First-principles data

γ-GaSe, valence-band holes / r2SCAN+SOC / S at carrier concentration 1e+18 cm⁻³ and T = 300 K: 433 μV K⁻¹ / S at carrier concentration 1e+19 cm⁻³ and T = 300 K: 240 μV K⁻¹ / S at carrier concentration 1e+20 cm⁻³ and T = 300 K: 85 μV K⁻¹ / S at carrier concentration 1e+21 cm⁻³ and T = 300 K: 20 μV K⁻¹
monoclinic Sr<sub>2</sub>CaMgSe<sub>4</sub> (strontium calcium magnesium selenide) (space group #10), valence-band holes / HSE06+SOC / S at carrier concentration 1e+18 cm⁻³ and T = 300 K: 457 μV K⁻¹ / S at carrier concentration 1e+19 cm⁻³ and T = 300 K: 270 μV K⁻¹ / S at carrier concentration 1e+20 cm⁻³ and T = 300 K: 121 μV K⁻¹ / S at carrier concentration 1e+21 cm⁻³ and T = 300 K: 35 μV K⁻¹
K3AuGe4 (space group Pmmn), holes / HSE06+SOC / S at carrier concentration 1e+18 cm⁻³ and T = 300 K: 579 μV K⁻¹ / S at carrier concentration 1e+19 cm⁻³ and T = 300 K: 380 μV K⁻¹ / S at carrier concentration 1e+20 cm⁻³ and T = 300 K: 182 μV K⁻¹ / S at carrier concentration 1e+21 cm⁻³ and T = 300 K: 54 μV K⁻¹
monoclinic K<sub>3</sub>Na<sub>2</sub>LiTeO<sub>6</sub> (space group #9), electrons as charge carriers / HSE06+SOC / S at carrier concentration 1e+18 cm⁻³ and T = 300 K: -391 μV K⁻¹ / S at carrier concentration 1e+19 cm⁻³ and T = 300 K: -202 μV K⁻¹ / S at carrier concentration 1e+20 cm⁻³ and T = 300 K: -63 μV K⁻¹